Simulation summary

Calculations on Sr2PtZn (010) (#11) (6.6 Å film) with BEEF-vdW (remark: doubtful: it includes the strain energy of another functional's geometry) yield a surface energy of 0.59 J/m2.
Calculations on Mg2Pb2SnS5 (11-20) (#160) (5.9 Å film) with PBEsol yield a VBM depth below vacuum of 4.40 eV.